Formula; Space group; System; Method; Remark; Result
O₃ on unpassivated Ge(111) (2×2) with adatoms and rest atoms; -; molecular adsorption, coverage 0.60 nm⁻²; RPBE-D3//r2SCAN+rVV10; "the same calculation in r2SCAN+rVV10 missed its lab check; at best metastable, as a reacted form is lower in r2SCAN+rVV10; a bond of the surface opens"; adsorption energy E_ads (negative = exothermic) -2.12 eV
amorphous In-Zn-O with In:Zn = 1:2; -; O atom (bonded to 4 In at 2.15 to 2.20 Å), pristine, quenched model 4; r2SCAN with semicore states; "such values missed their lab check; a learned potential made the glass"; C_Q (e²qQ/h) of ¹⁷O -0.48 MHz
CuAl₂; I4/mcm, #140; B atoms randomly occupying interstitial sites, 11.9 defects per 100 lattice sites; DFT-PBEsol; the interstitials may not be on their most stable site; "smallest nearest-neighbour separation between boron atoms 3.00 Å; shortest B–Cu distance 2.07 Å; shortest B–Al distance 2.04 Å; smallest nearest-neighbour separation between copper atoms 2.35 Å; shortest Cu–Al distance 2.36 Å; smallest nearest-neighbour separation between aluminum atoms 2.49 Å"
Ni₂Si; Pnma, #62; vacancy-mediated Rh diffusion, at a Ni lattice site with a paired Ni vacancy, cell axes ordered b < a < c; PBEsol on r2SCAN geometries; not checked against measurements; E_b(solute–vacancy), with E_b > 0 for attraction 0.05 eV
GaAs; -; vacancy on the As sublattice complexed with Se on the As site, N↑ − N↓ equivalent to 0 μB at q = 0 and 1 μB at q = -1; DD-r2SCAN; "one charge is never the lowest (negative U); the same atoms are lower as another defect; it has rearranged away from the named sites; such values missed their lab check"; lattice relaxation energy in charge state -1, starting from the relaxed structure of charge state 0 0.87 eV
amorphous In-Ga-Zn oxide (In:Ga:Zn = 2:3:1); -; "O atom (neighbours Ga at 1.82 Å (which has 3 O), Zn at 1.97 Å (4 O), In at 2.26 Å (6 O); 1.74 Å from the defect) at an O vacancy (charge 0; the missing O was bonded to 1 In, 1 Ga and 1 Zn; nearest metals Ga at 1.4 Å, Zn at 2.0 Å, In at 2.0 Å, In at 3.3 Å and Zn at 3.4 Å), 1 eV broadening, energy scale calibrated to ZnO's measured peak"; r2SCAN with half a core hole; "such values missed their lab check; a learned potential made the glass"; energy position of peak 5 of 5 in the O K-edge X-ray absorption near-edge structure 546.7 eV
HfS2 (P-3m1) with V on 2.08% of the Hf sites (3.1×10²⁰ cm⁻³); -; bulk layered crystal, periodic array of neutral dopants, at the undoped r2SCAN+rVV10 lattice, no spin-orbit coupling; TASK on r2SCAN+rVV10 geometries; not checked against measurements; "V contribution to the conduction band minimum 2.9 %; conduction band edge spin splitting (minority minus majority) -0.001 eV"
monoclinic Ga₂O₃; -; In on the Ga site complexed with Ca on the Ga site, charge +1, spin 1, on the Ga site with 6 O at a mean 2.00 Å and the Ga site with 6 O at a mean 2.00 Å, about C1 symmetry, nucleus: Ga with 6 O at 1.93 to 2.07 Å, 5.26 Å from the atom with the most spin; DFT-HSE06; -; "⁶⁹Ga quadrupole coupling constant 16.2 MHz; nuclear quadrupole coupling asymmetry η 0.74; local spin population from Voronoi analysis -0.005 electrons; s-orbital spin population in the atom's PAW sphere -0.003 electrons; atomic p spin population ρ_p (PAW sphere) -0.005 electrons"
4H-SiC; -; Rh on the Si site, 4H polytype, charge 0, spin 1/2, on the hexagonal site of Si, about Cs symmetry, nucleus: Si with 4 C at 1.87 to 1.89 Å, 3.12 Å from the atom with the most spin, mean of 2 alike; r2SCAN on HSE06 geometries; the isotropic part lacks core polarization; "A_iso(²⁹Si) -21.9 MHz; axial component b of the ²⁹Si hyperfine tensor (A∥ = a + 2b) -1.53 MHz"
amorphous SiO₂ with 1.4 free OH groups per square nanometre; -; ligand transfer O* + COF2 → O-COF* + F*, which hands F to a top Si atom (originally bonded to 4 O), lateral cell area of 1.45 nm²; RPBE//r2SCAN+rVV10; "not checked against measurements; one patch of a glass that a learned potential made; the site is in a strained three-membered ring; the surface is metastable, as it has a lower form"; "activation energy E_a, referenced to the adsorbed state 1.38 eV; E_TS − E_separated reactants 1.46 eV; transition-state energy relative to the final state, E_TS − E_FS 2.88 eV; overall barrier (largest rise from any state to a later one) 1.46 eV"
CuAu-I ordered InGaAs₂; -; H at an interstitial site complexed with Zn on the Ga site, In and Ga in alternate (001) planes (the real alloy is mostly random), charge 0, Cs symmetry, local vibrational mode: the 2nd highest of 3, a bend or wag of H across its bond to As; DFT-r2SCAN; -; "proportion of the vibrational mode's kinetic energy localised on the hydrogen of the defect 0.96; mode kinetic energy fraction on As at 1.52 Å from the defect's H 0.02; angle of the mode eigenvector to the crystallographic c axis at the defect's hydrogen atom 39 °"
CH₂C(CH)O* dissociating to CH₂C(C)O* + H* on Al/Cu-terminated η2-CuAl(001) (b < c < a); -; -; RPBE//rev-vdW-DF2; not checked against measurements; reaction energy for separately adsorbed reactants and products 0.56 eV